We ran DFT-r2SCAN on the (0001) surface of AcHO (R-3m) and found that its surface energy γ is 0.37 J m⁻².

We ran DFT-r2SCAN on Bi1 Ge1 La4 Pb2 Sr1 (120) (C2/m, #12) and found that its electron work function is 3.22 eV.

We ran DFT-r2SCAN on ScHfN2 (P4/mmm) and found that its atomic volume is 11.4 Å³ per atom.

When Tl3Ni4InO14 (R-3m) is calculated with r2SCAN+U, the net magnetic moment μ is 0.00 Bohr magnetons per atom.

We ran DFT-r2SCAN on L21 MnCo₂As and found that its calculated bandgap is 0.00 eV.

We ran DFT-r2SCAN on the (100) surface of V2S5 (P1) and found that its surface energy γ is 0.27 J m⁻².

We ran Boltzmann equation in r2SCAN on Cu3HgZn2GaSiTe8 (P2) and found that its average κL at 300 K (BTE, r2SCAN) is 2.55 W/(m·K), its smallest eigenvalue of the κL tensor at 300 K (r2SCAN-BTE) is 2.07 W/(m·K), its κL anisotropy (max/min) at 300 K from the r²SCAN phonon BTE is 1.37, its mean phonon Γ/ω at 300 K (r2SCAN BTE) is 1.73 % and its Wigner coherence term as a fraction of the total lattice thermal conductivity at 300 K (r2SCAN, Boltzmann transport) is 4.39 %.

When Ta2Ir2InSb (P-4m2) is calculated with DFT-HSE06, the calculated bandgap is 1.13 eV.